Calculated properties

Formula; Symmetry; Theory; Formation energy [eV atom⁻¹]
cubic Be2Gd5Ru3; I2_13; PBE+U; -0.18